Simulation summary

r²SCAN run on an extra K atom in amorphous CaMgSi2O6, Fermi level at mid-gap (remark: not checked against measurements; a learned potential made the glass) finished: most stable charge state = 1 e
LDA run on antipolar orthorhombic (Pbca) Hf0.5Zr0.5O2 with Sc on 6.25% of the cation sites and compensating vacancies on 1.56% of the O sites, stress-free, one quasi-random Hf15Zr15Sc2O63 cell (remark: not checked against measurements) finished: calculated band gap (counting any defect levels) = 3.5 eV
ωB97M-V//PBE0-D3(BJ) run on the gas-phase reaction V(NEtMe)4 → VH(NEtMe)3 + MeN=CHMe (remark: not checked against measurements) finished: activation enthalpy at 298 K (one step) = 192.8 kJ/mol, Gibbs energy of activation at 298 K and 1 bar (one step) = 199 kJ/mol, Gibbs energy of activation at 500 K and 1 bar (one step) = 201 kJ/mol, Gibbs energy of activation at 700 K and 1 bar (one step) = 203 kJ/mol
r2SCAN+rVV10 run on hcp Ru(0001) / one sheet of h-BN / hcp Ru(0001) junction, stacking order bottom→top, 13:16:13 surface-cell matching, strains up to 1.4%, each layer's close-packed direction rotated by 14°, then 14°, relative to the one beneath, sheet aligned by its zigzag rows (remark: the same calculation in r2SCAN missed its lab check; an idealized interface; a layer is distorted or partly rebuilt) finished: work of adhesion (between the h-BN and the upper Ru) = 1.02 J/m²
r2SCAN+rVV10//rev-vdW-DF2 run on reaction Ir(CH2CHCHCH2)Cp(g) + 5/4 NH3(g) → Ir(s) + 3/4 CpH(g) + CH2CHCHCH2(g) + 5/4 HCN(g) + 3/2 H2(g) (remark: this method missed its lab check, putting depositions too far uphill) finished: electronic reaction energy = 2.25 eV, reaction free energy with each gas at 1 bar (200 °C) = 0.15 eV, reaction free energy with each gas at 1 bar (300 °C) = -0.21 eV, reaction free energy with each gas at 1 bar (400 °C) = -0.56 eV
r2SCAN+rVV10 run on amorphous Si2N2O, reaction Si-O + NH3 → Si-NH2 + H-O of one molecule with one Si-O bond, at one 1.67 Å bond picked for a low product, with the attacked Si bonded to 2 O and 2 N, and the leaving O to 2 Si at an angle of 89° to the bond (remark: a learned potential made the glass; other bonds change too) finished: zero-point correction to the reaction energy (from the free gas and the empty glass) = 0.15 eV
r2SCAN + spin-orbit coupling run on LuPd2Ge in Pnma, r2SCAN structure, axes c < b < a finished: ballistic conductance per area (across the (001) plane) = 0.189 ×10¹⁵ S/m², ballistic conductance per area (across the (100) plane) = 0.191 ×10¹⁵ S/m², ballistic conductance per area (across the (010) plane) = 0.306 ×10¹⁵ S/m², ballistic conductance per area (across the (110) plane) = 0.245 ×10¹⁵ S/m², ballistic conductance per area (across the (101) plane) = 0.197 ×10¹⁵ S/m², ballistic conductance per area (across the (011) plane) = 0.230 ×10¹⁵ S/m²
LAK on r2SCAN geometries run on amorphous oxide of In and Ga in the atomic ratio 1:1, In atom (bonded to 5 O; 3.83 Å from the defect) at an O vacancy holding one H (charge +1; as H on metal; the missing O was bonded to 1 In and 2 Ga; nearest metals Ga at 1.7 Å, In at 2.2 Å, Ga at 2.8 Å, In at 3.4 Å and Ga at 3.6 Å) (remark: such values missed their lab check, which had only other elements; a learned potential made the glass; includes a lasting rearrangement of the glass) finished: quadrupole coupling C_Q of ¹¹⁵In = -298 MHz
PBEsol run on P21/c ZrO2 with 9.38% of the cations replaced by Ba, charge-balanced by O vacancies at 4.69% site concentration, cell and ions relaxed to zero stress, single Zr29Ba3O61 SQS cell (remark: not checked against measurements) finished: shortest edge of the pseudocubic cell = 5.155 Å, middle edge of the pseudocubic cell = 5.282 Å, longest edge of the pseudocubic cell = 5.337 Å
B3LYP-D4/C-PCM run on aqueous cleavage of the Si-Si bond of SiH(OSiH3)2-SiH3 (a cluster model of silicon's native oxide) by water, neat H₂O, associative path, 3 added explicit H₂O (remark: this method missed its lab check) finished: Gibbs energy rise at 25 °C (between the two points that set ωB97M-V's barrier) = 116.5 kJ/mol
r2SCAN molecular dynamics run on β-Si3N4(0001) with 6.0 Cl and 6.0 NH per nm², recoil ejection of H from the surface, H atom 1.01 Å below the topmost atom, with 1 H-N bond to the surface, recoil along the outward surface normal, 1.50 nm² cell, 0 K (remark: not checked against measurements) finished: threshold recoil energy = 5.26 eV, ratio of the threshold recoil energy to the frozen-atom removal energy = 1.05
ωB97M-V//ωB97X-D3(BJ) run on gas-phase NbF2 fragmenting into NbF and atomic fluorine (remark: not checked against measurements) finished: bond dissociation energy at 0 K = 6.58 eV
LAK + Landauer transport run on CsCl-type RuAl(110)–S–CsCl-type RuAl(110) junction with 7.9 S atoms per nm², stacking from bottom to top, close-packed rows parallel (remark: the same calculation in r2SCAN missed its lab check on sharp joins of pure metals; an idealized interface) finished: specific resistance = 3.11 fΩ m², mean electron reflection probability = 80.8 %, Landauer conductance per area = 0.2597 ×10¹⁵ S/m²
HISS run on wurtzite gallium nitride in P6_3mc, No. 186, Pt replacing Ga, spin magnetic moments of 2 and 3 μB in charge states +1 and 0, respectively (remark: such values missed their lab check) finished: emission width at 0 K (electron capture at charge +1) = 0.44 eV, emission width at 0 K (hole capture at charge 0) = 0.40 eV
HSE06 run on polar o-phase (Pca21) ZrO2 containing uncompensated O vacancies at a site concentration of 6.25%, unstressed Zr32O60 supercell, single-domain, long axis labelled 1, positive 3 along the polarization relative to the fluorite parent phase (remark: not checked against measurements) finished: elastic constant C11 = 348 GPa, elastic constant C22 = 371 GPa, elastic constant C33 = 327 GPa, elastic constant C23 = 116 GPa, elastic constant C13 = 100 GPa, elastic constant C12 = 140 GPa
LDA run on wurtzite GaN with 16.7% Gd on the cation sublattice, (0001) thin film under +2% biaxial strain, one quasirandom Ga40Gd8N48 supercell, monodomain state (remark: the same calculation in r2SCAN+rVV10 missed its lab check) finished: piezoelectric constant d33,f of a clamped film (along its normal) = 6.42 pm/V